Relaxed structures from a DFT study of interstitial Mo in InAl3P4 (P-43m)

They can include metastable forms and reference structures, such as a clean host or a free molecule. Learned potentials proposed many of the starting structures, and made any amorphous part.

A periodic cell (Al18In6MoP24, charge +4, atomic moments summing to 1.5 μB), relaxed in r2SCAN:
49
Lattice="-5.5794 -5.5794 5.5794 -5.5794 5.5794 5.5794 -5.5794 0 -11.1589" pbc="T T T"
P -6.996 1.415 -7.071
Al -8.349 -2.602 -5.607
In -5.547 0.014 -5.567
Al -8.35 2.621 -5.594
P -9.655 -4.152 -4.157
P -6.992 -1.433 -4.123
P -9.707 1.414 -4.123
Al -11.054 2.856 -2.859
Al -5.556 -2.772 -2.788
Al -11.229 -2.714 -2.756
Al -8.309 0.021 -2.808
Al -2.811 0.01 -2.81
P -6.993 -4.099 -1.451
P -9.627 -1.497 -1.525
P -4.116 -1.427 -1.47
P -12.64 1.448 -1.458
P -7.02 1.495 -1.481
P -15.215 -1.418 -1.439
P -9.697 4.106 -1.421
Al -8.315 -2.782 0.007
Mo -13.93 0.017 -0.016
In -10.89 0.007 -0.026
In -5.565 0.019 -0.019
In -0.249 -0.002 -0.006
Al -8.315 2.802 0.007
P -9.682 -4.095 1.419
P -12.65 -1.424 1.413
P -7.017 -1.422 1.437
P -9.647 1.496 1.479
P -4.112 1.489 1.453
P -7.027 4.169 1.452
Al -5.668 2.737 2.7
Al -5.584 -2.772 2.755
Al -8.321 0.009 2.782
Al -2.819 0.017 2.78
Al -11.04 -2.837 2.85
Al -13.936 0.013 2.958
P -7.066 -4.083 4.075
P -9.681 -1.411 4.105
P -4.147 -1.434 4.089
P -7.031 1.487 4.134
Al -8.395 -2.777 5.549
In -5.582 0.019 5.533
Al -8.401 2.797 5.545
In -11.15 -0.009 5.561
P -7.015 -1.461 6.971
P -9.73 1.48 6.996
P -7.083 4.076 7.076
Al -8.359 0.026 8.171

A periodic cell (Al18In6MoP24, charge +2, atomic moments summing to 1.6 μB), relaxed in r2SCAN with forces of up to 0.17 eV/Å left:
49
Lattice="-5.5794 -5.5794 5.5794 -5.5794 5.5794 5.5794 -5.5794 0 -11.1589" pbc="T T T"
P -7.024 -1.442 -9.667
P -7.033 1.467 -7.026
Al -8.501 -2.639 -5.705
In -5.586 0.019 -5.573
Al -8.393 2.807 -5.59
P -9.652 -4.125 -4.147
P -7.037 -1.494 -4.128
P -12.613 -1.433 -4.106
P -9.717 1.462 -4.118
Al -11.172 -2.806 -2.816
Al -13.98 -0.011 -2.756
Al -8.356 0.024 -2.807
Al -2.773 0.047 -2.772
Al -11.178 2.782 -2.764
Al -5.509 -2.654 -2.614
P -9.607 -1.549 -1.556
P -7.003 -4.123 -1.445
P -4.074 -1.364 -1.369
P -12.648 1.46 -1.362
P -7.063 1.468 -1.441
P -9.755 4.089 -1.401
In -11.031 -0.208 -0.171
Al -8.36 -2.802 0.026
In -5.607 0.046 0.042
Al -8.407 2.782 0.031
Mo -12.587 1.42 1.426
P -9.723 -4.114 1.471
P -12.625 -1.415 1.46
P -7.078 -1.426 1.457
P -9.839 1.457 1.474
P -4.138 1.494 1.464
P -7.079 4.131 1.469
Al -11.165 -2.769 2.825
Al -5.621 -2.775 2.778
Al -8.428 0 2.817
Al -2.788 0.05 2.768
Al -5.615 2.795 2.792
Al -13.999 -0.1 2.917
P -9.706 -1.467 4.143
P -4.204 -1.354 4.054
P -7.09 1.479 4.116
P -4.143 4.105 4.119
P -7.018 -4.099 4.158
Al -8.368 -2.776 5.601
In -11.13 -0.045 5.616
In -5.634 0.048 5.582
Al -8.363 2.8 5.62
In -5.574 5.545 5.56
P -9.714 1.472 7.06

A periodic cell (Al18In6MoP24), relaxed in r2SCAN with forces of up to 0.17 eV/Å left:
49
Lattice="-5.5794 -5.5794 5.5794 -5.5794 5.5794 5.5794 -5.5794 0 -11.1589" pbc="T T T"
Al -8.36 0.018 -8.375
P -7.034 1.46 -7.022
Al -8.445 -2.726 -5.642
In -5.587 -0.014 -5.566
Al -8.37 2.812 -5.572
In -11.133 5.56 -5.579
P -9.688 -4.133 -4.121
P -12.615 -1.455 -4.119
P -7.04 -1.482 -4.12
P -9.711 1.458 -4.12
P -12.608 4.122 -4.11
Al -11.161 -2.82 -2.814
Al -13.958 -0.005 -2.773
Al -8.343 0.005 -2.821
Al -2.771 0.018 -2.797
Al -11.179 2.768 -2.767
Al -5.514 -2.725 -2.719
P -7.021 -4.129 -1.472
P -9.631 -1.524 -1.535
P -7.041 1.465 -1.459
P -4.087 -1.415 -1.424
P -12.648 1.457 -1.421
P -9.732 4.087 -1.423
In -11.028 -0.138 -0.142
Al -8.346 -2.821 -0.009
In -5.592 0.014 0.003
Al -8.384 2.772 0.019
P -7.048 -1.452 1.445
Mo -12.578 1.407 1.417
P -9.704 -4.12 1.454
P -12.624 -1.419 1.465
P -9.741 1.457 1.47
P -4.125 1.462 1.453
P -7.038 4.122 1.452
Al -11.161 -2.768 2.785
Al -5.593 -2.792 2.77
Al -8.395 -0.002 2.787
Al -5.587 2.786 2.789
Al -14.017 -0.062 2.864
P -7.014 -4.125 4.131
P -9.691 -1.472 4.123
P -4.159 -1.417 4.088
P -7.052 1.457 4.12
P -4.125 4.107 4.115
Al -8.361 -2.794 5.579
In -11.148 -0.018 5.56
In -5.597 0.014 5.585
Al -8.359 2.789 5.596
P -9.706 1.45 7.032

A periodic cell (Al18In6MoP24, charge +6), relaxed in r2SCAN:
49
Lattice="-5.5794 -5.5794 5.5794 -5.5794 5.5794 5.5794 -5.5794 0 -11.1589" pbc="T T T"
P -7.103 -1.51 -9.627
P -6.999 1.401 -7.048
Al -8.357 -2.55 -5.574
Al -8.356 2.584 -5.573
In -5.546 0.022 -5.532
P -9.619 -4.204 -4.179
P -6.981 -1.434 -4.09
P -9.715 1.405 -4.092
Al -11.019 2.908 -2.887
Al -5.548 -2.772 -2.76
Al -8.301 0.023 -2.785
Al -2.819 0.002 -2.782
Al -11.274 -2.678 -2.685
Al -5.399 2.686 -2.645
P -9.612 -1.514 -1.516
P -7.026 1.502 -1.463
P -6.979 -4.091 -1.424
P -15.202 -1.385 -1.373
P -4.121 -1.426 -1.445
P -12.673 1.385 -1.386
P -9.711 4.106 -1.392
Al -8.305 -2.785 0.038
Mo -13.932 0.018 0.003
In -10.82 -0.012 0.011
In -5.566 0.018 0.003
In -0.31 -0.011 0.001
Al -8.313 2.803 0.028
P -9.675 -4.096 1.437
P -12.672 -1.385 1.391
P -7.013 -1.419 1.458
P -9.641 1.505 1.511
P -4.112 1.502 1.479
P -7.04 4.181 1.465
Al -5.733 2.692 2.665
Al -5.594 -2.771 2.773
Al -8.314 0.004 2.803
Al -2.835 0.024 2.801
Al -13.91 -0.004 3.032
P -7.074 -4.074 4.087
P -9.672 -1.402 4.131
P -4.154 -1.437 4.102
P -7.034 1.486 4.162
In -5.582 0.022 5.545
Al -8.4 -2.777 5.568
In -11.143 -0.021 5.586
Al -8.407 2.796 5.558
P -7.003 -1.469 6.983
P -9.736 1.49 7.021
Al -8.381 -0.002 8.143

A periodic cell (Al18In6MoP24, charge +1, atomic moments summing to 0.8 μB), relaxed in r2SCAN with forces of up to 0.17 eV/Å left:
49
Lattice="-5.5794 -5.5794 5.5794 -5.5794 5.5794 5.5794 -5.5794 0 -11.1589" pbc="T T T"
P -7.046 -1.456 -9.666
P -7.039 1.474 -7.023
Al -8.477 -2.65 -5.621
In -5.58 0.028 -5.569
Al -8.393 2.81 -5.573
In -11.156 5.544 -5.568
P -9.689 -4.125 -4.129
P -12.624 -1.43 -4.107
P -7.037 -1.445 -4.12
P -9.735 1.472 -4.107
Al -11.175 -2.797 -2.819
Al -8.361 0.033 -2.809
Al -2.77 0.041 -2.774
Al -5.53 -2.652 -2.689
Al -13.972 -0.002 -2.746
Al -11.199 2.782 -2.744
P -7.008 -4.124 -1.468
P -9.618 -1.535 -1.546
P -4.084 -1.387 -1.398
P -7.059 1.475 -1.441
P -9.749 4.1 -1.41
P -12.651 1.455 -1.35
In -11.03 -0.197 -0.139
Al -8.342 -2.802 0.006
In -5.601 0.035 0.024
Al -8.407 2.79 0.034
Mo -12.586 1.42 1.426
P -9.702 -4.106 1.467
P -12.624 -1.425 1.461
P -7.058 -1.437 1.455
P -9.807 1.458 1.468
P -4.138 1.483 1.464
P -7.064 4.13 1.468
Al -11.164 -2.767 2.808
Al -5.607 -2.78 2.785
Al -8.423 -0.002 2.794
Al -2.795 0.039 2.785
Al -5.608 2.794 2.797
Al -14.016 -0.089 2.866
P -9.703 -1.466 4.137
P -4.181 -1.385 4.087
P -7.085 1.471 4.114
P -4.144 4.11 4.128
P -7.015 -4.107 4.16
Al -8.37 -2.778 5.599
In -11.149 -0.033 5.591
In -5.625 0.039 5.584
Al -8.373 2.792 5.612
P -9.718 1.459 7.055

A periodic cell (Al18In6MoP24, charge +3, atomic moments summing to 2.4 μB), relaxed in r2SCAN with forces of up to 0.16 eV/Å left:
49
Lattice="-5.5794 -5.5794 5.5794 -5.5794 5.5794 5.5794 -5.5794 0 -11.1589" pbc="T T T"
P -7.03 -1.443 -9.65
P -7.043 1.472 -6.999
Al -8.54 -2.635 -5.705
In -5.582 0.033 -5.562
Al -8.412 2.827 -5.583
P -9.657 -4.147 -4.13
P -7.039 -1.504 -4.123
P -12.61 -1.428 -4.102
P -9.722 1.467 -4.117
Al -11.191 -2.807 -2.806
Al -8.366 0.037 -2.809
Al -2.767 0.055 -2.774
Al -11.189 2.773 -2.765
Al -5.445 -2.638 -2.633
P -9.594 -1.564 -1.575
P -6.998 -4.148 -1.496
P -7.053 1.474 -1.462
P -4.057 -1.351 -1.358
P -9.787 4.052 -1.364
P -12.663 1.446 -1.346
In -10.98 -0.195 -0.193
Al -8.356 -2.81 0.014
In -5.601 0.057 0.038
Al -8.38 2.777 0.032
P -7.068 -1.435 1.433
Mo -12.585 1.42 1.421
P -9.719 -4.105 1.468
P -12.625 -1.357 1.463
P -9.815 1.444 1.478
P -4.134 1.495 1.465
P -7.076 4.141 1.462
Al -11.151 -2.751 2.825
Al -5.623 -2.777 2.775
Al -8.402 -0.022 2.821
Al -2.793 0.057 2.778
Al -5.614 2.794 2.784
Al -14.085 -0.132 2.945
P -9.69 -1.47 4.145
P -4.217 -1.347 4.052
P -7.091 1.486 4.108
P -4.158 4.106 4.12
P -7.015 -4.095 4.161
Al -8.362 -2.779 5.608
In -11.108 -0.052 5.615
In -5.643 0.057 5.58
Al -8.356 2.798 5.624
In -5.595 5.531 5.556
P -9.713 1.476 7.059
Al -8.424 -0.026 8.395

A periodic cell (Al18In6MoP24, charge +5, atomic moments summing to 0.8 μB), relaxed in r2SCAN:
49
Lattice="-5.5794 -5.5794 5.5794 -5.5794 5.5794 5.5794 -5.5794 0 -11.1589" pbc="T T T"
P -7.003 1.412 -7.074
Al -8.351 -2.58 -5.597
In -5.555 0.021 -5.562
Al -8.354 2.606 -5.595
P -9.641 -4.181 -4.175
P -6.992 -1.431 -4.113
P -9.708 1.413 -4.114
Al -11.036 2.883 -2.874
Al -5.559 -2.77 -2.779
Al -8.307 0.024 -2.802
Al -2.816 0.008 -2.81
Al -11.252 -2.699 -2.743
Al -5.434 2.718 -2.699
P -9.624 -1.509 -1.534
P -4.118 -1.425 -1.47
P -7.022 1.501 -1.481
P -6.993 -4.093 -1.445
P -15.208 -1.399 -1.42
P -12.65 1.409 -1.435
P -9.702 4.109 -1.41
Al -8.312 -2.78 0.016
Mo -13.933 0.022 -0.018
In -10.848 -0.007 -0.015
In -5.565 0.019 -0.018
In -0.285 -0.014 -0.024
Al -8.316 2.802 0.009
P -9.684 -4.095 1.417
P -12.666 -1.395 1.39
P -7.012 -1.42 1.438
P -7.033 4.177 1.447
P -9.648 1.503 1.489
P -4.11 1.499 1.452
Al -5.578 -2.769 2.748
Al -5.697 2.718 2.671
Al -8.317 0.007 2.782
Al -2.824 0.022 2.773
Al -13.934 0.014 2.981
P -7.065 -4.076 4.062
P -9.677 -1.405 4.106
P -4.139 -1.437 4.082
P -7.028 1.485 4.135
Al -8.393 -2.777 5.543
In -5.572 0.02 5.527
Al -8.401 2.796 5.536
In -11.146 -0.009 5.562
P -7.007 -1.464 6.958
P -9.724 1.485 6.996
P -7.088 4.07 7.082
Al -8.36 0.013 8.148

A periodic cell (Al18In6MoP24, charge +4, atomic moments summing to 1.7 μB), relaxed in r2SCAN with forces of up to 0.14 eV/Å left:
49
Lattice="-5.5794 -5.5794 5.5794 -5.5794 5.5794 5.5794 -5.5794 0 -11.1589" pbc="T T T"
P -7.03 -1.448 -9.648
P -7.045 1.465 -7.006
Al -8.521 -2.605 -5.698
In -5.569 0.045 -5.568
Al -8.416 2.816 -5.585
P -9.612 -4.143 -4.127
P -7.029 -1.494 -4.123
P -12.609 -1.42 -4.108
P -9.725 1.463 -4.119
Al -11.215 -2.802 -2.81
Al -8.366 0.045 -2.81
Al -2.759 0.067 -2.772
Al -11.183 2.774 -2.769
Al -5.473 -2.599 -2.619
P -9.582 -1.585 -1.596
P -6.996 -4.141 -1.512
P -7.058 1.472 -1.453
P -4.038 -1.344 -1.352
P -9.791 4.051 -1.363
P -12.651 1.44 -1.331
In -10.995 -0.232 -0.201
Al -8.357 -2.807 0.025
In -5.61 0.059 0.045
Al -8.385 2.786 0.035
P -7.071 -1.432 1.438
Mo -12.583 1.41 1.415
P -9.717 -4.103 1.475
P -12.617 -1.376 1.454
P -9.85 1.441 1.47
P -4.126 1.508 1.475
P -7.081 4.152 1.46
Al -11.151 -2.758 2.835
Al -5.622 -2.777 2.774
Al -8.418 -0.028 2.82
Al -2.793 0.05 2.777
Al -5.638 2.795 2.781
Al -14.064 -0.159 2.946
P -4.215 -1.351 4.047
P -9.7 -1.471 4.148
P -7.101 1.48 4.1
P -4.151 4.103 4.117
P -7.008 -4.087 4.171
Al -8.359 -2.77 5.608
In -11.104 -0.051 5.621
In -5.641 0.058 5.571
Al -8.355 2.785 5.624
In -5.611 5.52 5.556
P -9.714 1.477 7.062
Al -8.421 -0.023 8.391

A periodic cell (Al36In12MoP48, charge +2, atomic moments summing to 1.6 μB), relaxed in r2SCAN:
97
Lattice="5.5794 11.1589 5.5794 5.5794 5.5794 -11.1589 -5.5794 11.1589 -5.5794" pbc="T T T"
Al 2.773 22.294 -13.92
Al 2.717 16.639 -13.799
P 4.102 12.634 -12.631
P 4.111 18.205 -12.606
P 4.113 23.763 -12.62
P 1.397 15.216 -12.549
In 5.556 11.199 -11.157
Al 2.789 13.919 -11.118
In -0.013 16.741 -11.116
In 5.591 16.714 -11.139
Al 2.768 19.555 -11.137
In 5.565 22.355 -11.123
P 4.155 9.675 -9.728
P 1.439 12.592 -9.677
P 7.04 12.596 -9.69
P -1.467 15.261 -9.686
P 4.121 15.276 -9.694
P 1.455 18.202 -9.691
P 7.029 18.184 -9.692
P 4.128 20.862 -9.695
Al 2.843 11.156 -8.414
Al 5.578 13.936 -8.357
Al 2.794 16.744 -8.366
Al 8.364 16.715 -8.366
Al 5.576 19.52 -8.36
Al 2.776 22.304 -8.364
Al 5.554 25.08 -8.378
Al 5.604 8.375 -8.348
Al -0.004 13.946 -8.337
P 1.574 9.571 -7.164
P 4.147 7.002 -7.056
P 7.021 9.709 -7.01
P 4.098 12.613 -7.026
P 1.452 15.283 -7.039
P 7.03 15.265 -7.036
P 4.114 18.195 -7.029
P 1.447 20.857 -7.027
P 7.034 20.857 -7.033
P 4.111 23.758 -7.038
P -1.463 12.606 -6.932
In 0.179 10.952 -5.775
Al -2.918 14.09 -5.705
Al 2.846 8.322 -5.573
In 5.561 11.178 -5.559
Al 2.75 13.946 -5.581
Al 8.364 13.942 -5.58
In -0.001 16.73 -5.596
In 5.56 16.708 -5.597
Al 2.777 19.523 -5.575
Al 8.363 19.512 -5.589
In 5.574 22.309 -5.583
Al 2.786 25.093 -5.581
Mo -1.415 12.567 -4.159
P 1.442 7.057 -4.139
P 4.104 9.712 -4.117
P -1.451 9.781 -4.137
P -4.058 12.623 -4.128
P 1.338 12.601 -4.124
P 7.036 12.614 -4.118
P -1.47 15.23 -4.127
P 4.104 15.258 -4.126
P 9.717 15.282 -4.134
P 1.441 18.179 -4.123
P 7.039 18.152 -4.15
P 4.119 20.864 -4.119
Al 5.563 19.468 -2.855
Al 2.795 5.608 -2.823
Al 0.001 8.388 -2.78
Al 5.572 8.378 -2.78
Al 2.752 11.145 -2.771
Al 5.574 13.939 -2.789
Al 8.365 16.71 -2.796
Al 2.807 16.751 -2.805
Al -0.016 19.511 -2.799
Al 2.78 22.297 -2.766
Al 0.059 14.051 -2.626
P 1.373 4.195 -1.545
P 4.114 7.03 -1.456
P 4.106 12.607 -1.467
P 7.03 15.27 -1.452
P 4.127 18.203 -1.457
P 1.441 20.846 -1.462
P 1.45 9.687 -1.437
P 1.511 15.343 -1.388
Al 2.792 8.351 0.017
In 5.573 11.152 0
Al 2.803 13.921 0.024
In 5.581 16.734 -0.01
Al 2.784 19.543 -0.017
In 0.008 22.309 -0.015
P 4.124 15.281 1.445
P 4.12 9.695 1.453
P 7.047 12.6 1.464
P 1.482 18.214 1.468
Al 5.548 13.915 2.754
Al 2.788 16.722 2.789
P 4.121 12.604 4.121

A periodic cell (Al36In12MoP48), relaxed in r2SCAN:
97
Lattice="5.5794 11.1589 5.5794 5.5794 5.5794 -11.1589 -5.5794 11.1589 -5.5794" pbc="T T T"
Al 2.714 16.672 -13.869
Al 2.78 22.288 -13.937
P 1.417 15.236 -12.57
In 5.573 11.179 -11.158
Al 2.778 19.532 -11.177
Al 2.798 13.929 -11.142
In -0.006 16.739 -11.135
In 5.567 22.339 -11.143
P 4.144 9.683 -9.718
P 1.454 12.604 -9.694
P -1.453 15.262 -9.692
P 4.129 15.286 -9.709
P 1.463 18.201 -9.699
P 4.12 20.853 -9.709
Al 5.609 8.369 -8.36
Al 2.83 11.159 -8.406
Al 5.583 13.947 -8.375
Al 2.789 16.733 -8.372
Al -0.002 19.518 -8.36
Al 5.58 19.522 -8.375
Al 2.786 22.301 -8.37
Al 5.568 25.086 -8.375
Al -2.774 11.153 -8.341
Al -0.003 13.929 -8.338
P 4.137 7.016 -7.052
P 1.548 9.604 -7.124
P 7.014 9.718 -7.013
P -1.464 12.622 -6.989
P 4.113 12.624 -7.042
P 1.458 15.278 -7.041
P 7.036 15.273 -7.036
P 4.118 18.196 -7.042
P 1.453 20.855 -7.032
P 7.036 20.855 -7.038
P 4.112 23.764 -7.039
In 0.152 11.012 -5.727
In 0.002 5.582 -5.584
Al 2.832 8.323 -5.566
Al -2.776 8.397 -5.571
In -5.547 11.164 -5.573
In 5.565 11.175 -5.568
Al 2.758 13.934 -5.575
Al 8.373 13.943 -5.58
Al -2.862 14.022 -5.634
In -0.006 16.704 -5.574
In 5.571 16.724 -5.594
Al 2.783 19.518 -5.578
Al 8.374 19.516 -5.589
In 5.58 22.314 -5.584
Al 2.789 25.097 -5.574
Mo -1.416 12.571 -4.165
P 1.455 7.039 -4.122
P 4.123 9.698 -4.119
P -1.464 9.753 -4.116
P -4.097 12.626 -4.102
P 1.411 12.623 -4.112
P 7.041 12.616 -4.115
P -1.472 15.26 -4.105
P 4.118 15.268 -4.134
P 9.716 15.278 -4.133
P 1.451 18.183 -4.123
P 7.046 18.167 -4.14
P 4.124 20.857 -4.127
Al 2.797 5.58 -2.802
Al -0.006 8.397 -2.801
Al 2.762 11.155 -2.8
Al 5.576 13.944 -2.79
Al 2.803 16.741 -2.799
Al 8.374 16.715 -2.792
Al 0.002 19.521 -2.788
Al 5.571 19.484 -2.833
Al 0.057 14.021 -2.713
P 1.414 4.153 -1.496
P -1.458 7.044 -1.472
P 4.119 7.024 -1.45
P 1.456 9.697 -1.455
P -1.48 12.634 -1.479
P 4.117 12.606 -1.468
P 7.033 15.273 -1.451
P -1.466 18.191 -1.467
P 4.122 18.202 -1.458
P 1.458 20.855 -1.457
P 1.492 15.319 -1.41
Al 2.787 8.362 0.001
In -0.009 11.166 -0.03
In 5.579 11.156 -0.001
Al 2.803 13.931 0.012
P 1.464 7.028 1.465
P 4.129 9.693 1.451
P 1.455 12.604 1.456
P 7.048 12.599 1.463
P 4.129 15.28 1.45
P 1.473 18.202 1.458
Al 2.791 11.142 2.785
Al 5.569 13.929 2.772
Al 2.792 16.73 2.788
P 4.125 12.602 4.118

A periodic cell (Al36In12MoP48, charge +1, atomic moments summing to 0.8 μB), relaxed in r2SCAN:
97
Lattice="5.5794 11.1589 5.5794 5.5794 5.5794 -11.1589 -5.5794 11.1589 -5.5794" pbc="T T T"
Al 2.712 16.671 -13.869
Al 2.78 22.297 -13.945
P 1.43 15.217 -12.584
Al 2.785 19.538 -11.176
In 5.579 22.338 -11.15
Al 2.804 13.914 -11.143
In 0.011 16.723 -11.141
P 4.16 9.68 -9.744
P 1.45 12.596 -9.694
P -1.444 15.249 -9.7
P 4.125 15.276 -9.711
P 1.469 18.195 -9.713
P 4.134 20.852 -9.719
Al 5.606 8.373 -8.368
Al 2.848 11.154 -8.43
Al 5.581 13.939 -8.376
Al 2.793 16.733 -8.378
Al 0.006 19.523 -8.375
Al 5.584 19.516 -8.379
Al 2.793 22.296 -8.378
Al 5.573 25.072 -8.389
Al -2.768 11.142 -8.337
Al 0.003 13.929 -8.333
P 1.591 9.56 -7.173
P 4.16 6.996 -7.06
P 7.043 15.262 -7.051
P 7.03 9.706 -7.033
P 4.109 12.612 -7.043
P 1.458 15.278 -7.037
P 4.124 18.187 -7.049
P 1.459 20.85 -7.041
P 7.043 20.848 -7.047
P 4.122 23.755 -7.047
P -1.438 12.593 -6.933
In 0.194 10.946 -5.772
Al 2.853 8.304 -5.579
Al -2.774 8.389 -5.591
In 5.572 11.169 -5.577
Al 2.756 13.931 -5.58
Al 8.376 13.937 -5.591
Al -2.892 14.055 -5.623
In 0.007 16.738 -5.593
In 5.572 16.705 -5.611
Al 2.796 19.52 -5.588
Al 8.376 19.507 -5.6
In 5.587 22.303 -5.593
Al 2.796 25.087 -5.587
P -1.431 9.775 -4.151
Mo -1.401 12.56 -4.184
P 7.052 18.144 -4.161
P 1.458 7.037 -4.138
P 4.121 9.697 -4.133
P -4.106 12.613 -4.126
P 1.352 12.593 -4.144
P 7.049 12.607 -4.129
P -1.456 15.27 -4.129
P 4.116 15.257 -4.137
P 9.717 15.268 -4.136
P 1.464 18.187 -4.13
P 4.132 20.856 -4.127
Al 5.578 19.46 -2.861
Al 2.811 5.584 -2.826
Al 0.01 8.391 -2.806
Al 2.756 11.145 -2.811
Al 5.579 13.928 -2.801
Al 2.818 16.745 -2.809
Al 8.378 16.706 -2.798
Al 0 19.514 -2.802
Al 0.042 14.054 -2.691
P 1.422 4.155 -1.528
P -1.453 7.044 -1.488
P 4.122 7.03 -1.469
P 1.459 9.694 -1.457
P -1.458 12.62 -1.474
P 4.112 12.594 -1.481
P 7.036 15.259 -1.465
P -1.457 18.182 -1.473
P 4.137 18.198 -1.462
P 1.456 20.848 -1.464
P 1.515 15.319 -1.417
In 0.003 5.6 -0.021
Al 2.795 8.355 -0.002
In 0.005 11.147 -0.009
In 5.587 11.152 -0.012
Al 2.814 13.918 0.008
In 5.592 16.727 -0.015
In 0.009 22.305 -0.012
P 4.134 9.691 1.439
P 4.138 15.272 1.441
P 1.491 18.198 1.448
P 1.462 7.022 1.454
P 1.46 12.6 1.45
P 7.064 12.589 1.46
Al 2.797 11.135 2.777
Al 5.575 13.914 2.756
Al 2.8 16.718 2.78
P 4.131 12.598 4.107

A periodic cell (Al36In12MoP48, charge +3, atomic moments summing to 2.4 μB), relaxed in r2SCAN:
97
Lattice="5.5794 11.1589 5.5794 5.5794 5.5794 -11.1589 -5.5794 11.1589 -5.5794" pbc="T T T"
Al 2.638 16.58 -13.79
P 4.097 12.636 -12.635
P 4.111 23.754 -12.624
P 1.357 15.181 -12.513
In 5.544 11.202 -11.154
Al 2.765 19.544 -11.153
Al 2.791 13.905 -11.106
In -0.035 16.738 -11.098
In 5.557 22.363 -11.111
P 4.145 9.671 -9.732
P 1.436 12.577 -9.674
P 7.037 12.591 -9.693
P -1.481 15.249 -9.677
P 4.124 15.276 -9.702
P 1.463 18.189 -9.701
P 7.025 18.178 -9.696
P 4.13 20.843 -9.71
P 7.057 23.795 -9.679
Al 2.844 11.152 -8.41
Al 5.579 13.935 -8.356
Al 2.802 16.741 -8.368
Al 8.361 16.707 -8.366
Al 0.001 19.525 -8.36
Al 5.574 19.513 -8.36
Al 2.77 22.283 -8.372
Al 8.365 22.295 -8.368
Al 5.53 25.062 -8.376
Al 5.585 8.379 -8.343
Al 8.341 11.136 -8.34
Al 0.007 13.948 -8.347
P 1.579 9.56 -7.162
P 4.142 6.992 -7.056
P 7.019 9.699 -7.019
P 4.102 12.607 -7.023
P 1.458 15.276 -7.043
P 7.028 15.261 -7.035
P 4.115 18.19 -7.028
P 9.693 18.18 -7.034
P 1.445 20.846 -7.025
P 7.029 20.854 -7.035
P 4.097 23.738 -7.039
P -1.47 12.604 -6.931
In 0.2 10.954 -5.78
Al -2.944 14.087 -5.714
Al 2.847 8.312 -5.568
In 5.565 11.17 -5.558
Al 8.357 13.932 -5.584
Al 2.77 13.958 -5.584
In 0.021 16.732 -5.601
In 5.561 16.706 -5.596
Al 2.778 19.518 -5.575
Al 8.35 19.507 -5.588
In 5.568 22.301 -5.586
Al 2.781 25.082 -5.584
Mo -1.42 12.562 -4.161
P 1.442 7.049 -4.138
P 4.111 9.698 -4.119
P -1.459 9.8 -4.12
P -4.062 12.6 -4.114
P 1.349 12.603 -4.114
P 7.038 12.604 -4.118
P -1.458 15.208 -4.12
P 4.109 15.259 -4.116
P 9.707 15.273 -4.132
P 7.033 18.149 -4.144
P 1.446 18.174 -4.116
P 4.117 20.86 -4.115
Al 5.557 19.465 -2.851
Al 2.79 5.602 -2.815
Al 0.014 8.378 -2.77
Al 2.772 11.125 -2.762
Al 5.58 13.932 -2.788
Al 8.356 16.704 -2.795
Al 2.82 16.76 -2.797
Al -0.021 19.502 -2.802
Al 2.762 22.281 -2.776
Al 0.138 14.085 -2.633
P 1.358 4.194 -1.54
P 4.118 7.017 -1.454
P -1.466 12.602 -1.516
P 4.109 12.602 -1.468
P 1.434 20.839 -1.462
P 1.461 9.675 -1.435
P 7.028 15.264 -1.448
P 1.536 15.363 -1.353
P 4.13 18.211 -1.439
Al 2.802 8.341 0.022
In 0.022 11.124 0.01
In 5.574 11.143 0
Al 2.816 13.908 0.036
In 5.58 16.724 -0.005
Al 2.766 19.539 -0.013
P 4.121 9.69 1.455
P 7.042 12.597 1.467
P 4.125 15.276 1.453
Al 5.542 13.905 2.757
In 5.567 11.129 5.553

A periodic cell (Al18In6MoP24, charge +3, net moment 3 μB), relaxed in HSE06:
49
Lattice="-5.5794 -5.5794 5.5794 -5.5794 5.5794 5.5794 -5.5794 0 -11.1589" pbc="T T T"
P -7.024 -1.443 -9.651
P -7.042 1.476 -6.997
Al -8.551 -2.626 -5.717
In -5.592 0.031 -5.555
Al -8.404 2.833 -5.577
P -9.643 -4.146 -4.13
P -7.037 -1.52 -4.124
P -12.608 -1.428 -4.098
P -9.718 1.471 -4.116
Al -11.187 -2.813 -2.81
Al -8.359 0.033 -2.816
Al -2.762 0.059 -2.78
Al -11.195 2.763 -2.762
Al -5.43 -2.628 -2.621
P -9.584 -1.574 -1.584
P -6.999 -4.146 -1.511
P -7.053 1.475 -1.465
P -9.801 4.041 -1.351
P -4.043 -1.34 -1.345
P -12.662 1.445 -1.327
In -10.978 -0.197 -0.195
Al -8.352 -2.819 0.011
In -5.606 0.061 0.041
Al -8.382 2.768 0.036
P -7.073 -1.434 1.431
Mo -12.584 1.422 1.421
P -9.724 -4.104 1.467
P -12.623 -1.335 1.463
P -9.834 1.444 1.474
P -4.134 1.496 1.466
P -7.074 4.14 1.456
Al -5.629 -2.782 2.767
Al -11.156 -2.746 2.818
Al -8.412 -0.02 2.815
Al -2.788 0.06 2.775
Al -5.615 2.795 2.784
Al -14.097 -0.141 2.955
P -4.232 -1.336 4.041
P -9.695 -1.47 4.144
P -7.093 1.481 4.103
P -4.154 4.105 4.122
P -7.012 -4.1 4.164
Al -8.36 -2.778 5.608
In -11.115 -0.045 5.607
In -5.646 0.062 5.587
Al -8.349 2.791 5.629
In -5.586 5.534 5.561
P -9.713 1.468 7.059
Al -8.417 -0.023 8.402
